| formula | system | method | remark | result |
|---|---|---|---|---|
| amorphous indium-gallium oxide (1:2 In:Ga) | Ga atom (bonded to 4 O; 2.51 Å from the defect) at an O vacancy (charge +2; the missing O was bonded to 3 Ga; nearest metals Ga at 2.1 Å, Ga at 2.4 Å, Ga at 2.5 Å, In at 3.2 Å and Ga at 3.3 Å) | DFT-r2SCAN | such values missed their lab check; a learned potential made the glass; the sign means little, as η is near 1 | C_Q(⁷¹Ga) 8.1 MHz; EFG tensor asymmetry 0.91 |
| amorphous phase of In-Ga-Zn-O with 1:4:1 cation stoichiometry | Ga atom (neighbours O at 1.86, 1.86, 1.86 and 1.87 Å; nearest metal Ga at 2.86 Å; 2.34 Å from the defect) at an O vacancy (charge +2; the missing O was bonded to 1 In and 3 Ga; nearest metals Ga at 2.1 Å, Ga at 2.2 Å, Ga at 2.3 Å, In at 2.5 Å and Ga at 3.1 Å) | LAK on r2SCAN geometries | such values missed their lab check; a learned potential made the glass; includes a lasting rearrangement of the glass | C_Q(⁷¹Ga) 16.3 MHz; EFG tensor asymmetry 0.24 |
| amorphous phase of In-Ga-Zn-O with 2:3:1 cation stoichiometry | Ga atom (bonded to 4 O at 1.85 to 1.95 Å), sample 7, generated by quenching, no defect introduced | r2SCAN with semicore states | such values missed their lab check; a learned potential made the glass | C_Q(⁷¹Ga) -27.1 MHz |
| amorphous gallium-zinc oxide (5:1 Ga:Zn) | Ga atom (bonded to 4 O and 1 H; to 5 O without the defect; 2.02 Å from the defect) at an O vacancy holding one H (charge +1; as H on metal; the missing O was bonded to 3 Ga; nearest metals Ga at 1.9 Å, Ga at 2.0 Å, Ga at 2.1 Å, Ga at 3.0 Å and Ga at 3.5 Å) | HSE06 on r2SCAN geometries | such values missed their lab check; a learned potential made the glass | C_Q(⁷¹Ga) -21.8 MHz |